Formula	Symmetry	Case	Functional	Result
tetragonal ZrO2(100) slab	-	9.0 Å thick layer	PBEsol	ionization energy 5.2 eV
beta-GaS	P63/mmc	sheet, 4 layers	PBE0@PBE	electron affinity 3.4 eV
B1 SrSe	-	Cl on the Se site (Cl_Se), 1 of 16 replaced	r²SCAN	lattice constant a 6.259 Å; mean distance from the doped site to its 6 nearest neighbours 3.199 Å; change in volume per atom -0.934 %
ScAl2N3(0001) slab	P-3m1, No. 164	12.7 Å thick layer	HSE06	theoretical band gap 3.6 eV